{"formula": "Sc5NCl8", "sg": "C2/m", "xc": "r2SCAN", "remark": "has imaginary modes", "most negative phonon frequency [cm⁻¹]": -226}
{"formula": "Ca2Y3Si3O13", "sg": "P63/m", "xc": "r2SCAN", "remark": "has imaginary modes", "most negative phonon frequency [cm⁻¹]": -52}